First-principles data

r2SCAN predicts that Ba₂Cu₂Ga intermetallic [Immm] has an occupation n_4p per Ga atom of 3.2 and a Ga 4p-band center vs. E_F (occupied states) of -1.96 eV.
r2SCAN gives the lanthanum nickel gallium silicide La₂Ni₆GaSi [C2/m] an occupation n_5d per La atom of 2.2, a La 5d-band center vs. E_F (occupied states) of -2.67 eV, an occupation n_4f per La atom of 0.2, a La 4f-band center vs. E_F (occupied states) of -1.83 eV, an occupation n_3d per Ni atom of 8.9 and a Ni 3d-band center vs. E_F (occupied states) of -2.03 eV.
r2SCAN gives Ta₂NbRh intermetallic [P4/mmm] an occupation n_5d per Ta atom of 3.8, a Ta 5d-band center vs. E_F (occupied states) of -2.58 eV, an occupation n_4d per Nb atom of 4.4, a Nb 4d-band center vs. E_F (occupied states) of -2.15 eV, an occupation n_4d per Rh atom of 8.2 and a Rh 4d-band center vs. E_F (occupied states) of -3.50 eV.
r2SCAN predicts that the yttrium palladium germanide YPdGe₂ [Immm] has an occupation n_4d per Y atom of 2.1, an Y 4d-band center vs. E_F (occupied states) of -2.79 eV, an occupation n_4d per Pd atom of 9.2, a Pd 4d-band center vs. E_F (occupied states) of -4.18 eV, an occupation n_4s per Ge atom of 1.4 and a Ge 4s-band center vs. E_F (occupied states) of -8.99 eV.
r2SCAN predicts that the cesium actinium niobium oxide CsAcNb₂O₇ [P4/mmm] has an occupation n_5p per Cs atom of 6.0, a VBM-referenced center of mass of the occupied Cs 5p partial DOS of -6.58 eV, an occupation n_6d per Ac atom of 1.0, a VBM-referenced center of mass of the occupied Ac 6d partial DOS of -2.65 eV, an occupation n_5f per Ac atom of 0.4 and a VBM-referenced center of mass of the occupied Ac 5f partial DOS of -2.16 eV.
r2SCAN+rVV10 gives zinc fluoroborate [C2/c] an occupation n_3d per Zn atom of 10, a VBM-referenced center of mass of the occupied Zn 3d partial DOS of -2.71 eV, an occupation n_2p per B atom of 0.8, a VBM-referenced center of mass of the occupied B 2p partial DOS of -4.62 eV, an occupation n_2p per F atom of 5.5 and a VBM-referenced center of mass of the occupied F 2p partial DOS of -2.45 eV.
r2SCAN gives NbRuGa intermetallic [P-62m] an occupation n_4d per Nb atom of 4.1, a Nb 4d-band center vs. E_F (occupied states) of -2.59 eV, an occupation n_4d per Ru atom of 7.3, a Ru 4d-band center vs. E_F (occupied states) of -2.65 eV, an occupation n_4s per Ga atom of 1.0 and a Ga 4s-band center vs. E_F (occupied states) of -7.24 eV.
r2SCAN predicts that Cs₂Pt(IO₃)₆ [R-3] has an occupation n_5p per Cs atom of 6.0, a VBM-referenced center of mass of the occupied Cs 5p partial DOS of -5.65 eV, an occupation n_5d per Pt atom of 7.6, a VBM-referenced center of mass of the occupied Pt 5d partial DOS of -3.31 eV, an occupation n_5p per I atom of 2.3 and a VBM-referenced center of mass of the occupied I 5p partial DOS of -5.13 eV.
r2SCAN predicts that the zinc scandium rhodium oxide ZnScRhO₄ [Imma] has an occupation n_3d per Zn atom of 9.9, a VBM-referenced center of mass of the occupied Zn 3d partial DOS of -5.85 eV, an occupation n_3d per Sc atom of 1.2, a VBM-referenced center of mass of the occupied Sc 3d partial DOS of -4.48 eV, an occupation n_4d per Rh atom of 7.3 and a VBM-referenced center of mass of the occupied Rh 4d partial DOS of -2.54 eV.
r2SCAN gives Ni₈PtSi₄B₂ [I-42m] an occupation n_3d per Ni atom of 8.9, a Ni 3d-band center vs. E_F (occupied states) of -2.68 eV, an occupation n_5d per Pt atom of 9.0, a Pt 5d-band center vs. E_F (occupied states) of -4.97 eV, an occupation n_3p per Si atom of 3.0 and a Si 3p-band center vs. E_F (occupied states) of -5.10 eV.
r2SCAN predicts that the silver gold germanide Ag₂Au₅Ge₂ [P-1] has an occupation n_4d per Ag atom of 9.9, an Ag 4d-band center vs. E_F (occupied states) of -4.71 eV, an occupation n_5d per Au atom of 9.7, an Au 5d-band center vs. E_F (occupied states) of -4.76 eV, an occupation n_4s per Ge atom of 1.7 and a Ge 4s-band center vs. E_F (occupied states) of -8.44 eV.
r2SCAN+rVV10 predicts that C₁₁H₁₇NO [C2] has an occupation n_2p per C atom of 2.9, a VBM-referenced center of mass of the occupied C 2p partial DOS of -4.76 eV, an occupation n_1s per H atom of 0.7, a VBM-referenced center of mass of the occupied H 1s partial DOS of -5.25 eV, an occupation n_2p per O atom of 4.8 and a VBM-referenced center of mass of the occupied O 2p partial DOS of -3.45 eV.
r2SCAN gives the zirconium nickel arsenide Zr₃Ni₄As₄ [I-42m] an occupation n_4d per Zr atom of 3.1, a VBM-referenced center of mass of the occupied Zr 4d partial DOS of -2.75 eV, an occupation n_3d per Ni atom of 8.9, a VBM-referenced center of mass of the occupied Ni 3d partial DOS of -2.06 eV, an occupation n_4s per As atom of 1.6 and a VBM-referenced center of mass of the occupied As 4s partial DOS of -11.38 eV.
r2SCAN+U gives PbCu₃TeO₇ [Pnma] an occupation n_6s per Pb atom of 1.9, a VBM-referenced center of mass of the occupied Pb 6s partial DOS of -5.48 eV, an occupation n_6p per Pb atom of 0.9, a VBM-referenced center of mass of the occupied Pb 6p partial DOS of -3.34 eV, an occupation n_3d per Cu atom of 9.2 and a VBM-referenced center of mass of the occupied Cu 3d partial DOS of -3.53 eV.
r2SCAN+rVV10 predicts that La4InSbN [Cmcm] has an occupation n_2p per N atom of 3.9 and a N 2p-band center vs. E_F (occupied states) of -3.20 eV.
r2SCAN predicts that Ca3YGa4 [P4/mmm] has an occupation n_4d per Y atom of 2.1, an Y 4d-band center vs. E_F (occupied states) of -2.24 eV, an occupation n_4s per Ga atom of 1.5, a Ga 4s-band center vs. E_F (occupied states) of -6.00 eV, an occupation n_4p per Ga atom of 2.6 and a Ga 4p-band center vs. E_F (occupied states) of -1.62 eV.